Calculated properties

We ran PBEsol on the (100) face of monoclinic GeSiN₂O (space group P2₁) (9.6 Å thick film) and found that its electron affinity is 3.99 eV.